Relaxed structures from a DFT study of interstitial H in amorphous In-Ga-Sn-Zn oxide (In:Ga:Sn:Zn = 2:1:1:2)

They can include metastable forms and reference structures, such as a clean host or a free molecule. Learned potentials proposed many of the starting structures, and made any amorphous part.

A periodic cell (Ga10HIn20O85Sn10Zn20, charge +1), relaxed in r2SCAN:
146
Lattice="12.1197 0 0 0 12.1197 0 0 0 12.1197" pbc="T T T"
In 7.676 11.202 0.142
Zn 2.167 0.109 0.188
Ga 8.802 7.309 0.205
In 1.44 3.137 0.273
O 6.914 7.115 0.373
O 8.998 9.286 0.441
Zn 0.166 6.841 0.507
O 4.554 5.35 0.561
Zn 5.599 8.467 0.607
O 7.073 1.088 0.716
O 4.535 11.863 0.661
Zn 5.084 1.638 0.768
O 11.549 3.047 0.786
O 2.292 10.359 1.218
O 2.106 7.027 1.275
Zn 8.272 2.915 1.485
O 6.848 4.434 1.651
Ga 0.424 10.035 1.703
O 9.611 1.376 1.842
O 11.753 8.312 1.751
O 9.285 6.764 1.897
O 11.017 11.091 1.973
Ga 4.912 4.337 2.059
Ga 9.466 10.037 2.142
O 2.097 3.856 2.154
Ga 11.06 4.003 2.249
Zn 2.638 8.618 2.171
Zn 4.177 10.849 2.213
O 7.834 10.864 2.182
O 4.711 8.887 2.277
O 4.712 2.588 2.387
O 11.883 5.657 2.417
O 1.217 0.966 2.679
Zn 7.99 0.56 2.751
O 9.302 4.103 2.824
Zn 1.836 5.746 2.767
Zn 7.871 5.728 2.822
In 11.139 0.817 3.177
Sn 10.821 7.263 3.184
O 4.266 5.573 3.254
O 1.178 10.02 3.557
Sn 1.518 2.729 3.694
O 9.765 9.07 3.66
O 11.602 2.952 3.754
O 6.835 7.164 3.78
Sn 4.861 7.546 3.825
Zn 5.052 1.477 3.921
O 4.197 11.835 3.869
O 2.831 7.798 3.982
O 7.111 1.524 4.165
O 9.375 12.041 4.298
In 1.999 11.862 4.44
O 1.727 4.57 4.704
O 9.631 6.469 4.679
O 12.09 7.506 4.78
Zn 8.326 8.162 4.77
In 9.669 4.285 4.925
O 11.981 0.036 4.957
O 7.519 4.762 5
In 3.794 4.683 5.134
Sn 1.476 8.845 5.219
O 2.248 1.734 5.257
O 4.771 2.879 5.298
In 10.509 10.55 5.296
Zn 6.677 3.117 5.427
O 5.087 9.046 5.438
Zn 5.035 11.09 5.532
O 4.844 6.431 5.618
Sn 8.271 0.743 5.795
H 5.99 8.745 5.812
Ga 6.691 6.148 5.915
O 2.651 10.456 5.945
O 9.461 2.554 6.079
O 6.967 11.298 6.182
O 9.549 8.979 6.255
O 0.007 9.76 6.332
O 7.138 7.877 6.383
O 11.064 4.897 6.507
In 10.798 7.147 6.488
Zn 11.786 0.845 6.652
In 1.05 4.365 6.737
O 2.111 7.593 6.668
Zn 4 7.91 6.7
O 6.928 1.806 6.875
O 9.839 0.016 7.05
O 4.434 0.176 7.047
Zn 3.837 2.108 6.971
O 3.184 4.303 7.112
O 0.183 2.537 7.542
O 6.337 5.247 7.528
In 10.342 3.319 7.904
In 8.279 8.99 7.864
O 9.357 6.908 8.096
In 2.849 11.27 8.054
O 0.59 11.857 8.117
Ga 0.011 9.917 8.165
In 6.266 12.063 8.156
O 11.834 7.912 8.263
Zn 7.015 2.935 8.416
O 1.097 5.612 8.402
O 5.067 3.108 8.531
O 4.016 7.128 8.467
Ga 1.59 7.475 8.474
Sn 4.48 5.099 8.555
O 2.682 1.328 8.787
O 1.762 9.51 8.776
O 7.863 10.782 8.84
O 8.576 3.999 8.916
In 7.688 6.038 8.981
O 4.79 10.258 9.008
Sn 9.427 12.049 9.095
O 10.576 10.262 9.16
O 7.873 1.25 9.283
Sn 0.71 1.337 9.408
O 7.306 8.053 9.432
O 10.707 1.539 9.464
Zn 10.734 6.825 9.492
In 5.316 8.267 9.715
O 10.967 4.771 9.752
Ga 0.779 4.824 9.999
O 5.792 5.876 10.049
O 5.405 0.729 10.097
O 3.273 4.667 10.121
In 3.949 2.485 10.192
O 1.105 3.067 10.27
O 1.615 7.374 10.38
Ga 9.462 4.163 10.623
O 2.76 11.254 10.625
Sn 4.722 11.182 10.885
Zn 7.219 1.856 10.993
In 2.049 9.324 10.99
O 8.383 5.563 11.17
In 10.533 9.649 11.17
O 9.484 11.72 11.216
O 10.458 7.46 11.294
O 0.457 0.762 11.422
O 5.884 3.232 11.364
O 4.034 8.273 11.4
O 6.194 9.974 11.521
In 3.011 6.258 11.597
O 9.008 2.79 11.691
O 1.018 5.227 11.785
Sn 6.391 5.183 11.849
O 0.274 9.916 11.865
In 10.595 1.32 12.014
O 3.123 1.925 12.036

A periodic cell (Ga10HIn20O85Sn10Zn20, charge +1), relaxed in HSE06:
146
Lattice="12.1197 0 0 0 12.1197 0 0 0 12.1197" pbc="T T T"
Zn 2.185 0.117 0.15
Ga 8.767 7.394 0.203
In 7.688 11.206 0.174
In 1.454 3.16 0.274
O 6.915 7.117 0.359
O 9.002 9.354 0.493
O 4.576 5.341 0.564
Zn 5.581 8.46 0.607
O 4.466 11.878 0.648
O 7.075 1.071 0.715
Zn 0.323 6.738 0.7
Zn 5.086 1.636 0.761
O 11.578 3.041 0.809
O 2.268 10.305 1.162
O 2.217 6.978 1.326
Zn 8.33 2.955 1.474
O 6.874 4.446 1.637
Ga 0.416 10.021 1.664
O 9.638 1.379 1.844
O 11.812 8.27 1.754
O 9.319 6.786 1.858
O 11.037 11.079 2.008
Ga 4.949 4.338 2.062
O 2.083 3.829 2.177
Zn 2.616 8.621 2.23
Ga 9.457 10.083 2.186
Zn 4.194 10.838 2.204
O 7.824 10.895 2.218
Ga 11.103 3.994 2.279
O 4.695 8.876 2.293
O 4.745 2.593 2.383
O 11.911 5.653 2.467
Zn 8 0.594 2.748
O 1.221 0.946 2.699
O 9.339 4.124 2.828
Zn 7.887 5.773 2.772
Zn 1.956 5.722 2.851
In 11.155 0.807 3.185
Sn 10.824 7.271 3.182
O 4.268 5.543 3.269
O 1.255 9.978 3.531
Sn 1.523 2.702 3.704
O 6.825 7.181 3.716
O 9.777 9.066 3.658
O 11.624 2.925 3.763
Sn 4.864 7.53 3.826
Zn 5.048 1.475 3.92
O 4.201 11.823 3.867
O 2.837 7.748 4.027
O 7.116 1.525 4.176
O 9.384 12.042 4.307
In 2.006 11.842 4.435
O 1.756 4.535 4.73
O 9.629 6.477 4.654
Zn 8.313 8.159 4.737
O 12.069 7.533 4.787
In 9.643 4.311 4.928
O 11.988 0.011 4.951
O 7.514 4.77 5.03
O 2.262 1.704 5.242
In 3.814 4.657 5.159
Sn 1.467 8.848 5.231
O 4.779 2.865 5.315
In 10.492 10.562 5.324
Zn 6.691 3.104 5.43
O 5.069 9.02 5.428
Zn 5.021 11.071 5.54
O 4.863 6.406 5.605
Sn 8.264 0.736 5.789
H 5.967 8.718 5.797
Ga 6.693 6.137 5.957
O 2.633 10.453 5.952
O 9.438 2.571 6.051
O 6.954 11.309 6.179
O 7.127 7.881 6.334
O 9.533 8.989 6.251
O 12.118 9.772 6.331
O 11.06 4.907 6.494
In 10.773 7.161 6.476
Zn 11.825 0.84 6.643
In 1.05 4.389 6.749
O 2.08 7.608 6.686
Zn 3.972 7.862 6.674
O 6.94 1.79 6.882
O 9.829 0.039 7.037
Zn 3.855 2.092 6.994
O 4.427 0.151 7.08
O 3.186 4.323 7.125
O 0.184 2.559 7.522
O 6.333 5.251 7.559
In 8.238 8.981 7.831
In 10.336 3.302 7.857
O 9.301 6.899 8.038
In 2.838 11.27 8.077
O 0.616 11.882 8.114
Ga 0.005 9.936 8.161
In 6.271 12.053 8.159
O 11.803 7.919 8.253
Zn 7.022 2.926 8.415
O 1.091 5.617 8.418
O 4.025 7.103 8.446
O 5.069 3.109 8.534
Ga 1.551 7.486 8.486
Sn 4.476 5.092 8.57
O 2.672 1.35 8.812
O 1.736 9.519 8.786
O 7.881 10.781 8.802
O 8.601 3.985 8.88
In 7.676 6.041 9.007
O 4.792 10.25 9.028
Sn 9.425 12.063 9.079
O 10.598 10.326 9.155
O 7.864 1.237 9.291
Sn 0.702 1.359 9.402
O 10.705 1.547 9.413
O 7.243 8.052 9.37
Zn 10.67 6.836 9.45
In 5.273 8.257 9.69
O 10.95 4.825 9.779
Ga 0.741 4.841 10.011
O 5.397 0.714 10.097
O 3.285 4.65 10.133
O 5.77 5.873 10.06
In 3.966 2.48 10.193
O 1.041 3.084 10.286
O 1.652 7.383 10.382
Ga 9.449 4.151 10.591
O 2.771 11.232 10.608
Sn 4.725 11.176 10.887
Zn 7.237 1.848 11.01
In 2.023 9.33 11.009
O 8.331 5.511 11.128
O 10.206 7.593 11.134
In 10.487 9.692 11.147
O 9.469 11.747 11.207
O 0.443 0.749 11.39
O 5.895 3.223 11.366
O 4.045 8.268 11.391
In 3.048 6.259 11.583
O 6.189 10.01 11.57
O 9.045 2.785 11.685
O 1.053 5.235 11.79
Sn 6.393 5.173 11.837
O 0.226 9.9 11.846
In 10.614 1.326 12.017
O 3.108 1.948 12.018

A periodic cell (Ga10HIn20O85Sn10Zn20, charge +1), relaxed in r2SCAN:
146
Lattice="12.1197 0 0 0 12.1197 0 0 0 12.1197" pbc="T T T"
Ga 8.851 7.224 0.149
In 7.682 11.048 0.063
Zn 2.236 0.013 0.232
In 1.444 3.003 0.236
O 6.926 7.145 0.18
O 9.036 9.202 0.369
O 4.639 5.375 0.451
Zn 0.169 6.796 0.451
Zn 5.57 8.386 0.592
O 6.969 0.902 0.708
O 11.534 3.034 0.731
O 4.417 11.768 0.655
Zn 5.032 1.544 0.82
O 2.115 6.983 1.152
Zn 8.339 3.039 1.435
O 2.238 10.41 1.498
O 6.878 4.475 1.578
O 11.764 8.312 1.734
Ga 0.388 10.044 1.792
O 9.529 1.418 1.884
O 9.262 6.832 1.898
O 10.955 11.109 1.943
Ga 4.975 4.392 1.984
Zn 2.683 8.559 1.974
O 2.06 3.791 2.1
Ga 9.464 9.952 2.078
O 7.828 10.75 2.131
Ga 11.11 4.039 2.162
O 4.718 8.883 2.233
O 11.929 5.679 2.337
Zn 4.141 10.832 2.281
O 4.812 2.636 2.386
Zn 7.947 0.491 2.577
O 1.116 0.979 2.721
O 9.354 4.176 2.711
Zn 1.938 5.709 2.663
Zn 7.882 5.737 2.768
In 11.053 0.847 3.211
O 4.201 5.608 3.16
Sn 10.844 7.24 3.155
O 9.772 9.041 3.631
Sn 1.457 2.755 3.685
O 11.544 2.995 3.712
O 0.747 10.106 3.748
O 6.798 7.129 3.823
Sn 4.8 7.664 3.877
O 2.733 7.898 3.854
O 4.028 11.869 3.881
Zn 4.861 1.521 3.956
O 6.834 0.855 4.174
O 9.36 12.025 4.365
H 6.648 12.053 4.431
In 1.832 11.906 4.456
O 1.747 4.579 4.643
O 9.624 6.437 4.617
In 9.698 4.242 4.797
O 7.504 4.612 4.797
O 12.064 7.502 4.783
Zn 8.353 8.097 4.787
O 11.898 0.174 5.048
In 3.802 4.653 5.054
In 10.664 10.451 5.102
Sn 1.46 8.823 5.215
O 2.229 1.795 5.261
O 4.815 2.87 5.332
O 5 9.034 5.384
O 4.801 6.409 5.547
Ga 6.664 6.084 5.592
Zn 4.551 10.879 5.563
Zn 6.612 3.297 5.89
O 2.556 10.508 5.936
Sn 8.429 0.714 5.962
O 9.429 2.606 6.08
O 11.219 4.859 6.223
O 9.526 9.018 6.239
In 10.767 7.147 6.447
O 0.002 9.733 6.362
O 7.218 11.156 6.409
O 7.437 7.445 6.517
In 1.1 4.274 6.698
O 2.178 7.596 6.653
Zn 4.12 7.945 6.721
Zn 11.675 0.92 6.768
O 6.969 1.713 6.911
O 4.448 0.109 7.012
Zn 3.802 2.067 6.972
O 3.202 4.279 7.06
O 9.885 0.082 7.24
O 6.308 4.988 7.208
In 7.941 9.399 7.522
O 0.056 2.598 7.664
In 10.314 3.767 7.816
O 9.678 6.186 7.971
In 2.815 11.28 8.101
O 0.595 11.868 8.145
Ga 12.088 9.94 8.172
In 6.24 12.059 8.202
O 11.765 7.912 8.253
Sn 4.569 5.06 8.443
O 1.017 5.557 8.352
In 7.688 6.152 8.434
O 4.209 7.095 8.415
Ga 1.499 7.432 8.385
O 5.074 3.024 8.475
Zn 7.016 2.837 8.583
O 1.732 9.49 8.728
O 2.696 1.289 8.753
O 8.506 4.004 8.937
O 4.806 10.222 8.989
O 7.437 8.117 9.132
O 7.825 10.83 9.066
O 10.621 10.293 9.245
Sn 9.445 12.047 9.245
O 7.902 1.259 9.38
Sn 0.713 1.331 9.451
Zn 10.747 6.735 9.492
In 5.473 8.235 9.718
O 10.788 1.405 9.763
O 10.995 4.611 9.804
O 6.041 5.821 9.816
O 3.412 4.681 10.037
Ga 0.781 4.759 9.971
O 5.375 0.695 10.099
In 3.961 2.502 10.178
O 1.328 3.048 10.211
O 1.618 7.295 10.271
Ga 9.414 4.099 10.608
O 2.749 11.178 10.625
In 2.046 9.231 10.865
Sn 4.713 11.132 10.869
Zn 7.226 1.793 11.098
O 5.962 3.255 11.247
In 10.633 9.591 11.195
O 10.578 7.392 11.285
O 4.038 8.214 11.32
O 9.516 11.66 11.335
O 8.52 5.499 11.36
In 3.034 6.197 11.498
O 6.153 9.88 11.476
O 0.615 0.861 11.565
O 8.987 2.727 11.706
O 1.066 5.156 11.743
Sn 6.476 5.185 11.701
O 0.379 9.911 11.9
In 10.619 1.28 12.028
O 3.233 1.918 12.039

A periodic cell (Ga10HIn20O85Sn10Zn20, charge +1), relaxed in HSE06:
146
Lattice="12.1197 0 0 0 12.1197 0 0 0 12.1197" pbc="T T T"
Ga 8.879 7.239 0.145
In 7.695 11.065 0.086
In 1.469 2.996 0.228
O 6.951 7.143 0.228
Zn 2.215 12.077 0.225
O 4.661 5.295 0.392
Zn 0.184 6.791 0.447
O 9.06 9.212 0.367
Zn 5.582 8.404 0.556
O 4.347 11.748 0.646
O 6.932 0.888 0.735
O 11.585 2.99 0.794
Zn 4.979 1.473 0.87
O 2.14 6.944 1.132
Zn 8.391 3.067 1.463
O 6.902 4.474 1.527
O 2.23 10.368 1.517
O 11.801 8.289 1.763
Ga 0.39 10.028 1.814
O 9.528 1.411 1.896
O 9.303 6.831 1.885
Ga 5.01 4.386 1.963
Zn 2.677 8.516 1.983
O 10.965 11.095 1.962
O 2.061 3.738 2.114
Ga 9.48 9.944 2.079
O 7.851 10.748 2.133
Ga 11.139 4.022 2.201
O 4.716 8.854 2.22
Zn 4.123 10.798 2.286
O 4.853 2.635 2.382
O 11.942 5.668 2.354
Zn 7.97 0.469 2.639
Zn 1.948 5.657 2.624
O 1.112 0.953 2.744
O 9.381 4.194 2.742
Zn 7.886 5.766 2.715
O 4.201 5.583 3.135
In 11.056 0.842 3.219
Sn 10.859 7.228 3.167
O 9.782 9.031 3.626
Sn 1.451 2.72 3.697
O 11.556 2.969 3.733
O 6.783 7.1 3.793
O 0.751 10.095 3.76
Sn 4.797 7.652 3.86
O 2.736 7.898 3.868
O 4.035 11.864 3.872
Zn 4.882 1.526 3.966
O 6.848 0.868 4.22
O 9.363 12.04 4.397
In 1.832 11.886 4.458
H 6.664 12.083 4.522
O 9.624 6.441 4.609
O 1.737 4.533 4.652
In 9.651 4.265 4.827
O 12.038 7.508 4.807
Zn 8.351 8.088 4.767
O 7.492 4.585 4.86
O 11.898 0.158 5.045
In 3.788 4.641 5.038
In 10.655 10.448 5.099
O 2.257 1.759 5.241
Sn 1.439 8.82 5.216
O 4.819 2.882 5.338
O 4.99 9.015 5.359
O 4.794 6.391 5.507
Ga 6.654 6.079 5.573
Zn 4.54 10.865 5.552
O 2.546 10.496 5.934
Sn 8.435 0.737 5.993
Zn 6.585 3.307 6.019
O 9.434 2.599 6.065
O 9.508 9.041 6.234
O 11.167 4.868 6.269
O 12.108 9.742 6.362
O 7.203 11.186 6.384
In 10.732 7.171 6.465
O 7.425 7.456 6.465
O 2.143 7.601 6.642
In 1.07 4.31 6.698
Zn 4.081 7.912 6.67
Zn 11.686 0.893 6.774
Zn 3.782 2.046 6.934
O 4.442 0.089 7.018
O 7.013 1.721 7.008
O 3.171 4.323 7.036
O 6.271 5.032 7.233
O 9.877 0.116 7.27
In 7.905 9.431 7.477
O 0.058 2.595 7.651
In 10.306 3.693 7.811
O 9.628 6.295 8
In 2.814 11.266 8.099
Ga 12.082 9.934 8.174
O 0.596 11.862 8.154
In 6.242 12.099 8.195
O 11.776 7.918 8.251
O 5.013 3.026 8.421
Sn 4.536 5.067 8.425
O 1.021 5.558 8.364
In 7.653 6.204 8.414
O 4.13 7.083 8.382
Ga 1.504 7.427 8.386
O 1.727 9.492 8.73
O 2.674 1.261 8.754
Zn 6.952 2.865 8.795
O 8.525 4.013 8.898
O 7.336 8.173 9.05
O 4.774 10.224 9.001
O 7.823 10.866 9.011
O 10.631 10.313 9.268
Sn 9.437 12.056 9.262
Sn 0.713 1.316 9.453
O 7.931 1.269 9.475
Zn 10.746 6.748 9.493
In 5.394 8.227 9.653
O 10.808 1.387 9.777
O 10.989 4.617 9.778
O 5.998 5.922 9.801
Ga 0.761 4.739 9.966
O 3.421 4.664 10.026
O 5.351 0.703 10.078
In 3.93 2.483 10.118
O 1.316 3.032 10.207
O 1.639 7.293 10.273
Ga 9.394 4.131 10.571
O 2.754 11.152 10.631
O 6.198 3.366 10.942
In 2.047 9.22 10.855
Sn 4.714 11.146 10.857
Zn 7.311 1.809 11.207
In 10.653 9.607 11.201
O 8.53 5.564 11.291
O 10.603 7.416 11.291
O 4.048 8.203 11.307
O 9.516 11.678 11.353
In 3.048 6.175 11.48
O 6.155 9.937 11.499
O 0.636 0.859 11.561
O 9.065 2.787 11.739
O 1.074 5.137 11.73
Sn 6.504 5.231 11.65
O 0.392 9.889 11.911
In 10.64 1.3 12.026
O 3.282 1.971 12.003

A periodic cell (Ga10HIn20O85Sn10Zn20, charge +1), relaxed in r2SCAN:
146
Lattice="12.1197 0 0 0 12.1197 0 0 0 12.1197" pbc="T T T"
Zn 2.07 0.093 0.143
Ga 8.784 7.268 0.193
In 7.624 11.147 0.156
In 1.488 3.188 0.327
O 6.893 7.076 0.378
O 8.992 9.256 0.421
Zn 0.129 6.837 0.525
O 4.529 5.317 0.553
Zn 5.567 8.414 0.638
O 4.686 11.832 0.649
O 7.117 1.068 0.701
Zn 5.118 1.629 0.751
O 11.604 2.994 0.849
O 2.051 7.089 1.225
O 2.268 10.448 1.211
Zn 8.286 2.937 1.481
O 6.841 4.415 1.655
Ga 0.405 10.008 1.679
O 11.666 8.319 1.764
O 9.613 1.39 1.859
O 9.254 6.747 1.901
O 11.019 11.086 1.991
Ga 4.892 4.335 2.076
Ga 9.475 9.992 2.127
O 2.11 3.922 2.213
Zn 2.604 8.636 2.197
Zn 4.184 10.837 2.167
O 7.842 10.829 2.185
Ga 11.074 4.006 2.269
O 4.643 8.869 2.275
O 4.679 2.576 2.35
O 11.881 5.667 2.424
Zn 7.974 0.548 2.68
O 1.234 0.989 2.683
O 9.313 4.101 2.825
Zn 7.814 5.757 2.834
Zn 1.86 5.866 2.833
In 11.12 0.834 3.202
Sn 10.774 7.242 3.207
O 4.321 5.568 3.285
O 1.233 9.902 3.504
Sn 1.507 2.745 3.712
O 9.733 9.062 3.682
O 11.598 2.945 3.78
O 6.822 7.199 3.795
O 4.175 11.819 3.834
Zn 5.007 1.448 3.867
O 2.722 7.596 3.934
Sn 4.843 7.606 3.914
O 7.057 1.562 4.061
In 2.019 11.775 4.302
O 9.355 12.065 4.287
O 1.703 4.541 4.748
O 9.591 6.465 4.707
O 12.066 7.461 4.799
Zn 8.213 8.201 4.85
In 9.628 4.277 4.934
O 11.979 12.088 4.922
O 7.478 4.727 4.955
In 3.766 4.714 5.148
Sn 1.495 8.773 5.231
In 10.529 10.523 5.21
O 2.062 1.648 5.327
O 4.635 2.827 5.258
O 4.84 9.052 5.328
Zn 6.536 3.144 5.361
Zn 5.042 10.964 5.496
Sn 8.169 0.826 5.672
O 4.85 6.399 5.666
Ga 6.676 6.088 5.939
O 2.523 10.485 5.929
O 9.445 2.489 6.051
O 6.954 11.348 6.135
O 9.476 9.053 6.281
O 12.077 9.673 6.299
Zn 0.437 1.003 6.415
O 11.016 4.866 6.515
In 10.748 7.174 6.491
O 7.199 7.709 6.519
O 2.179 7.578 6.695
Zn 4.133 7.973 6.745
O 6.855 1.857 6.81
In 1.029 4.434 6.755
O 4.429 0.131 7.014
Zn 3.889 2.087 7.027
O 9.52 11.902 7.043
O 3.172 4.31 7.127
H 8.898 11.145 7.06
O 6.345 5.106 7.534
O 0.255 2.583 7.556
In 10.349 3.232 7.863
In 8.261 8.855 7.939
In 2.859 11.235 8.023
O 0.62 11.878 8.015
O 9.386 6.88 8.147
Ga 0.002 9.944 8.118
In 6.251 12.035 8.127
O 11.817 7.927 8.266
Zn 6.987 2.97 8.353
O 1.064 5.628 8.428
O 4.092 7.117 8.475
Ga 1.572 7.492 8.461
O 5.025 3.064 8.551
Sn 4.463 5.077 8.561
O 2.667 1.303 8.781
O 1.737 9.529 8.765
O 7.858 10.726 8.821
O 8.595 3.953 8.9
In 7.689 5.977 8.965
O 4.797 10.223 8.999
O 7.833 1.226 9.239
O 10.609 10.318 9.179
Sn 9.383 12.035 9.202
O 10.674 1.506 9.325
Sn 0.678 1.311 9.379
Zn 10.796 6.76 9.502
O 7.353 7.973 9.564
O 10.994 4.726 9.763
In 5.354 8.247 9.751
Ga 0.82 4.767 10.003
O 5.798 5.794 10.044
O 5.394 0.698 10.076
O 3.225 4.644 10.12
In 3.914 2.441 10.209
O 1.076 3.003 10.327
O 1.629 7.372 10.35
Ga 9.476 4.132 10.604
O 2.766 11.234 10.628
Sn 4.726 11.152 10.875
Zn 7.21 1.833 10.97
In 2.054 9.306 10.975
O 8.378 5.508 11.182
In 10.534 9.595 11.155
O 0.355 0.635 11.332
O 10.463 7.415 11.301
O 9.454 11.707 11.257
O 5.854 3.174 11.393
O 4.029 8.252 11.402
O 6.184 9.9 11.492
In 2.996 6.264 11.601
O 9.037 2.751 11.674
O 1.021 5.22 11.788
Sn 6.377 5.142 11.856
O 0.272 9.846 11.866
In 10.602 1.295 12.075
O 3.074 1.863 12.052

A periodic cell (Ga10HIn20O85Sn10Zn20, charge +1), relaxed in HSE06:
146
Lattice="12.1197 0 0 0 12.1197 0 0 0 12.1197" pbc="T T T"
Zn 2.1 0.087 0.119
Ga 8.751 7.376 0.203
In 7.64 11.147 0.187
In 1.484 3.191 0.315
O 6.903 7.082 0.351
O 8.998 9.341 0.491
O 4.557 5.315 0.559
Zn 5.555 8.408 0.633
O 4.586 11.855 0.636
O 7.107 1.041 0.7
Zn 5.107 1.632 0.746
Zn 0.308 6.715 0.73
O 11.615 2.999 0.859
O 2.245 10.394 1.183
O 2.197 7.02 1.273
Zn 8.343 2.983 1.463
O 6.864 4.431 1.644
Ga 0.397 9.994 1.659
O 11.758 8.26 1.759
O 9.631 1.392 1.864
O 9.293 6.776 1.863
O 11.03 11.076 2.017
Ga 4.926 4.341 2.08
O 2.093 3.873 2.221
Zn 2.604 8.63 2.229
Ga 9.45 10.062 2.188
Zn 4.201 10.828 2.168
O 7.81 10.867 2.228
Ga 11.106 3.997 2.294
O 4.645 8.869 2.285
O 4.715 2.585 2.353
O 11.902 5.653 2.472
Zn 7.964 0.594 2.663
O 1.224 0.968 2.703
O 9.34 4.121 2.825
Zn 7.835 5.805 2.778
Zn 2.046 5.816 2.887
In 11.125 0.822 3.22
Sn 10.793 7.25 3.201
O 4.277 5.542 3.29
O 1.257 9.888 3.504
Sn 1.501 2.72 3.719
O 6.809 7.23 3.691
O 9.76 9.061 3.676
O 11.609 2.921 3.784
O 4.165 11.814 3.836
Zn 4.995 1.449 3.874
Sn 4.857 7.612 3.921
O 2.745 7.601 3.974
O 7.054 1.557 4.075
In 2.013 11.76 4.302
O 9.359 12.047 4.291
O 9.596 6.469 4.672
O 1.735 4.5 4.772
O 12.046 7.495 4.81
Zn 8.214 8.187 4.789
In 9.605 4.299 4.928
O 11.973 12.08 4.931
O 7.476 4.737 4.989
In 3.789 4.684 5.177
Sn 1.486 8.784 5.242
In 10.525 10.527 5.238
O 2.074 1.625 5.308
O 4.657 2.817 5.282
O 4.829 9.036 5.335
Zn 6.565 3.125 5.365
Zn 5.015 10.95 5.508
O 4.873 6.375 5.64
Sn 8.159 0.8 5.66
O 2.519 10.486 5.937
O 9.423 2.487 5.998
Ga 6.682 6.074 5.991
O 6.934 11.349 6.136
O 9.481 9.048 6.273
O 12.083 9.698 6.309
Zn 0.476 0.991 6.419
O 7.186 7.736 6.422
O 11.012 4.856 6.496
In 10.724 7.179 6.476
O 2.145 7.59 6.707
Zn 4.095 7.93 6.72
O 6.877 1.834 6.817
In 1.034 4.44 6.766
O 9.5 11.91 7.035
O 4.424 0.113 7.056
Zn 3.929 2.076 7.057
O 3.183 4.322 7.144
H 8.873 11.163 7.091
O 0.256 2.595 7.538
O 6.352 5.124 7.576
In 10.339 3.188 7.789
In 8.209 8.84 7.877
In 2.847 11.235 8.05
O 0.657 11.899 8.028
O 9.318 6.865 8.076
Ga 12.118 9.958 8.122
In 6.257 12.016 8.134
O 11.785 7.926 8.255
Zn 7.008 2.951 8.354
O 1.065 5.622 8.438
O 4.092 7.086 8.454
Ga 1.53 7.491 8.467
O 5.044 3.065 8.557
Sn 4.465 5.067 8.578
O 2.662 1.331 8.816
O 1.715 9.528 8.775
O 7.885 10.719 8.776
O 8.638 3.926 8.854
In 7.683 5.972 9.015
O 4.797 10.219 9.019
O 10.638 10.383 9.183
Sn 9.386 12.044 9.193
O 7.824 1.204 9.254
O 10.674 1.508 9.27
Sn 0.675 1.338 9.377
Zn 10.707 6.792 9.465
O 7.275 7.976 9.477
In 5.302 8.238 9.721
O 10.97 4.817 9.824
Ga 0.754 4.798 10.02
O 5.389 0.682 10.079
O 3.252 4.618 10.135
O 5.77 5.796 10.061
In 3.935 2.441 10.212
O 0.997 3.033 10.331
O 1.661 7.371 10.35
Ga 9.467 4.106 10.569
O 2.774 11.206 10.617
Sn 4.726 11.146 10.881
Zn 7.217 1.817 10.988
In 2.024 9.304 10.985
O 8.316 5.437 11.126
O 10.184 7.569 11.131
In 10.496 9.65 11.147
O 9.444 11.73 11.248
O 0.352 0.65 11.318
O 5.86 3.162 11.401
O 4.036 8.251 11.391
O 6.181 9.938 11.536
In 3.04 6.253 11.572
O 9.066 2.736 11.667
Sn 6.381 5.13 11.845
O 1.061 5.223 11.797
O 0.235 9.844 11.853
O 3.054 1.885 12.03
In 10.62 1.299 12.088
